Simulation summary

Within r²SCAN, Pu3Na4SbS8 (space group R-3m) is found to have an electron mass (in the ab plane) of 7.2 m_e and an electron mass (along c) of 47 m_e.

Within r²SCAN, InNi4La2Ge3 (space group P-4m2) is found to have a states at the Fermi level per eV per atom of its element (La 5d) of 0.75, a states at the Fermi level per eV per atom of its element (La 4f) of 0.080, a states at the Fermi level per eV per atom of its element (Ni 3d) of 0.70, a states at the Fermi level per eV per atom of its element (In 5s) of 0.041, a states at the Fermi level per eV per atom of its element (In 5p) of 0.44 and a states at the Fermi level per eV per atom of its element (Ge 4s) of 0.030.

Ga2Ca6N (space group Fm-3m) was studied in r²SCAN, where its electrons per atom (filled shells, Ga 4s) equals 1.7, its band centre from the Fermi level (filled shells, Ga 4s) equals -5.50 eV, its electrons per atom (filled shells, Ga 4p) equals 3.4, its band centre from the Fermi level (filled shells, Ga 4p) equals -0.84 eV, its electrons per atom (filled shells, N 2p) equals 4.9 and its band centre from the Fermi level (filled shells, N 2p) equals -2.79 eV.

Within r²SCAN, InAgSr2 (space group Fm-3m) is found to have a permittivity at 633 nm (ε1) of 1.8 and a permittivity at 633 nm (ε2) of 8.8.

Ga2Y (space group Imma) was studied in r²SCAN, where its reflectance (450 nm) equals 55 %, its reflectance (550 nm) equals 52 %, its reflectance (633 nm) equals 50 % and its reflectance (650 nm) equals 50 %.

Within r²SCAN, ZnNi2La2 (space group P4/mbm) is found to have a colour CIELAB (L*) of 82, a colour CIELAB (a*) of -1, a colour CIELAB (b*) of 1 and a colour CIELAB (C*) of 1.

TcMg2Sc2 (space group I4/mmm) was studied in r²SCAN, where its permittivity at 633 nm (ε1) equals -2.2 and its permittivity at 633 nm (ε2) equals 21.

Ni12MoGe3 (space group P4/mmm) was studied in r²SCAN, where its electrons per atom (filled shells, Mo 4d) equals 5.4, its band centre from the Fermi level (filled shells, Mo 4d) equals -3.90 eV, its electrons per atom (filled shells, Ni 3d) equals 8.9, its band centre from the Fermi level (filled shells, Ni 3d) equals -2.32 eV, its electrons per atom (filled shells, Ge 4s) equals 1.5 and its band centre from the Fermi level (filled shells, Ge 4s) equals -10.09 eV.

MnNi2Se4 (space group C2/m) was studied in r²SCAN, where its electrons per atom (filled shells, Ni 3d) equals 8.6, its band centre from the Fermi level (filled shells, Ni 3d) equals -2.50 eV, its electrons per atom (filled shells, Mn 3d) equals 5.4, its band centre from the Fermi level (filled shells, Mn 3d) equals -3.22 eV, its electrons per atom (filled shells, Se 4p) equals 4.6 and its band centre from the Fermi level (filled shells, Se 4p) equals -3.64 eV.

RhSc2Si (space group Amm2) was studied in r²SCAN, where its mean Bader basin volume (Sc) equals 11.3 Å³, its mean Bader basin volume (Rh) equals 25.9 Å³ and its mean Bader basin volume (Si) equals 23.5 Å³.

Co3OF5 (space group P-1) was studied in r2SCAN+U shifted to the HSE06 gap, where its refractive index at 589 nm (at 44° from a) equals 1.63, its refractive index at 589 nm (at 40° from c) equals 1.77 and its refractive index at 589 nm (at 46° from a) equals 2.38.

Within r²SCAN, Al5NiLa (space group P4/mmm) is found to have a resistivity times mean free path along worst axis of 24.2 ×10⁻¹⁶ Ω m².

Within r²SCAN, AgPd4 (space group R-3m) is found to have a volume of 15.4 Å³/atom.

Within r2SCAN+U, MnBiTlF6 (space group P-31c) is found to have a volume of 19.4 Å³/atom.

Within r²SCAN, RaLa2Mn2O7 (space group I4/mmm) is found to have a Curie temperature of 404 K, a mean field temperature of 744 K, a Curie Weiss temperature of 744 K and a magnon bandwidth of 190 meV.

MnZnAs2O7 (space group P2_1/c) was studied in r2SCAN+U, where its electron mass (at 10° from the normal to the ab plane) equals 0.33 m_e, its electron mass (at 10° from a) equals 0.36 m_e and its electron mass (along b) equals 0.38 m_e.

Within r²SCAN, Y5BSe4 (space group I4/m) is found to have an absorption of a small sphere in water (400 to 700 nm) of 17 μm²/μm³ and an absorption of a small sphere in water (700 to 1350 nm) of 17 μm²/μm³.

SrPdSn2Ge (space group I4mm) was studied in r²SCAN, where its formation energy equals -0.58 eV/atom.

Ca2Au4ZnSi3 (space group P-4m2) was studied in r²SCAN, where its volume equals 19.1 Å³/atom.

La4YMg5 (space group P4/mmm) was studied in r²SCAN, where its site moments (Y) equals 0.05 μB.

Within r2SCAN+rVV10, Tl5Se2I (space group I4/mcm) is found to have an electron mass (in the ab plane) of 0.33 m_e and an electron mass (along c) of 0.34 m_e.

Within r²SCAN, Al4PtCa (space group Pmma) is found to have an absorption of a small sphere in water (400 to 700 nm) of 8.7 μm²/μm³ and an absorption of a small sphere in water (700 to 1350 nm) of 2.4 μm²/μm³.

Within r²SCAN, AlZn2Au8 (space group C2/m) is found to have an interband ε2 (0.5 eV) of 102, an interband ε2 (0.75 eV) of 54, an interband ε2 (1 eV) of 37, an interband ε2 (1.25 eV) of 28, an interband ε2 (1.5 eV) of 21 and an interband ε2 (2 eV) of 13.

Within r²SCAN, Ba2GdB2O6Cl (space group P2_1/m) is found to have an electrons per atom (filled shells, B 2p) of 1.1, a band centre from the valence band top (filled shells, B 2p) of -4.02 eV, an electrons per atom (filled shells, O 2p) of 5.0, a band centre from the valence band top (filled shells, O 2p) of -2.37 eV, an electrons per atom (filled shells, Cl 3p) of 5.8 and a band centre from the valence band top (filled shells, Cl 3p) of -2.10 eV.

Within r²SCAN, Zn3Pd12Cr (space group P4/mmm) is found to have a largest spin moment within a sphere of 3.35 μB.

WAlSi (space group P3212) was studied in r²SCAN, where its field gradient Vzz (W) equals -13.3 ×10²¹ V/m², its field gradient's asymmetry (W) equals 0.00, its field gradient Vzz (Al) equals -2.26 ×10²¹ V/m², its field gradient's asymmetry (Al) equals 0.12, its quadrupole coupling size (Al) equals 8.01 MHz and its highest NQR line (Al) equals 2.40 MHz.

AlAg2GeSe4 (space group I-4) was studied in r2SCAN+rVV10, where its states at the Fermi level per eV per atom of its element (Ag 4d) equals 0.068, its states at the Fermi level per eV per atom of its element (Al 3p) equals 0.10, its states at the Fermi level per eV per atom of its element (Ge 4s) equals 0.64, its states at the Fermi level per eV per atom of its element (Ge 4p) equals 0.017 and its states at the Fermi level per eV per atom of its element (Se 4p) equals 0.43.

BaCu2(TeO3)2Cl2 (space group P21) was studied in HSE06, where its sizes of the largest moments within atomic spheres (Cu) equals 0.74 μB.

Within r²SCAN, Ti2Ni (space group Fd-3m) is found to have a shear modulus of 50.5 GPa, a Young's modulus of 136 GPa, a Poisson ratio of 0.35, a density of 5.78 g/cm³, a hydrostatic bulk modulus of 151 GPa and a universal anisotropy index of 0.05.

Within r²SCAN, Ti2NbB4 (space group Immm) is found to have a shear modulus of 225 GPa, a Young's modulus of 519 GPa, a Poisson ratio of 0.15, a density of 5.54 g/cm³, a hydrostatic bulk modulus of 249 GPa and a universal anisotropy index of 0.12.

Within r²SCAN, recoil-free γ-ray resonance absorption by gadolinium-155 in GdLaO2Cl2 (space group P4mm) is found to have an isomer shift against a source in SmPd3 (Gd) of 0.57 mm/s, a quadrupole coupling (Gd) of 6.37 mm/s, a field gradient Vzz (Gd) of 14.5 ×10²¹ V/m² and a field gradient's asymmetry (Gd) of 0.00.

Within r2SCAN shifted to the HSE06 gap, plutonium trichloride (space group P6_3/m) is found to have a refractive index at 589 nm (across c) of 1.90 and a refractive index at 589 nm (along c) of 1.97.